Calculated properties

crystal  space group  case  method  calculated VBM–CBM gap [eV]
WMoO6  -  sheet, +1.5% biaxial strain in its plane  HSE06@PBE  3.3
trigonal Li1 S2 Sc1  P3m1, No. 156  +2% (0001) biaxial strain, out-of-plane dimension fixed  LDA  0.9